At the HSE06 level, Ni2CoLu3 (P4/mmm, tetragonal) shows a theoretical band gap of 0.00 eV.